[PET-OMat-S (machine-learned potential)] FeNi2B (Pnma): volume = 9.6 Å³/atom
[PET-OMAD-S (machine-learned potential)] orthorhombic Ti₅Mg₃ (Cmmm): volume = 17.8 Å³/atom